Simulation summary

bare GaN(10-10), surface Ga atom (bonded to 3 N, and to O of the adsorbate; 0.1 Å below the adsorbate-free surface's top heavy atom) beside intact adsorbed Mo(CO)6, coverage 1.01 per nm² / r2SCAN+rVV10 / d_min(Ga–N): 1.86 Å / longest Ga–N bond length: 1.94 Å / d(Ga–O_ads): 2.05 Å